DFT results

Q: What does r2SCAN+rVV10 give for a neutral O vacancy in C$_{13}$Co$_6$O$_{12}$S$_2$ (space group Cc, No. 9) (oxygen chemical potential at its upper limit)?
A: The defect formation enthalpy ΔH$_f$ is 5.9 eV.

Q: What does PBEsol give for a neutral Pt vacancy in niggliite (PtSn) (platinum chemical potential at its upper limit)?
A: The defect formation enthalpy ΔH$_f$ is 1.4 eV.

Q: What does r2SCAN give for a neutral Sn vacancy in LiSnTe$_2$ (space group C2/c, No. 15) (tin chemical potential at its upper limit)?
A: The defect formation enthalpy ΔH$_f$ is 1.3 eV.

Q: What does r2SCAN give for a neutral Fe vacancy in Fe$_2$Ni$_3$ (space group C2/m, No. 12) (iron chemical potential at its upper limit)?
A: The defect formation enthalpy ΔH$_f$ is 1.8 eV.

Q: What does r2SCAN give for a neutral Ni vacancy in CaCu5-type lanthanum pentanickel (nickel chemical potential at its upper limit)?
A: The defect formation enthalpy ΔH$_f$ is 0.8 eV.

Q: What does r2SCAN give for a neutral O vacancy in AsErORu (space group P4/nmm, No. 129) (oxygen chemical potential at its upper limit)?
A: The defect formation enthalpy ΔH$_f$ is 6.1 eV.

Task: estimate the r2SCAN result for a neutral Cd vacancy in tetragonal cadmium diphosphide (cadmium chemical potential at its upper limit).
Answer: defect formation enthalpy ΔH$_f$ 3.0 eV

Q: What does r2SCAN+rVV10 give for a neutral Te vacancy in Cl$_4$Rb$_2$Te (space group I4/mmm, No. 139) (tellurium chemical potential at its upper limit)?
A: The defect formation enthalpy ΔH$_f$ is 2.1 eV.

Q: What does r2SCAN give for a neutral N vacancy in LiMoN2 (space group R3m) (N-rich)?
A: The defect formation enthalpy ΔH$_f$ is -1.4 eV.

Task: estimate the r2SCAN result for a neutral O vacancy in Au$_2$LiO$_4$Pd (space group C2/m, No. 12) (oxygen chemical potential at its upper limit).
Answer: defect formation enthalpy ΔH$_f$ 1.4 eV

Task: estimate the r2SCAN result for a neutral Se vacancy in AgAlSe$_4$Zn$_2$ (space group I-4, No. 82) (selenium chemical potential at its upper limit).
Answer: defect formation enthalpy ΔH$_f$ 3.0 eV

Q: What does r2SCAN give for a neutral O vacancy in Ruddlesden-Popper bilayer calcium ruthenate (oxygen chemical potential at its upper limit)?
A: The defect formation enthalpy ΔH$_f$ is 3.9 eV.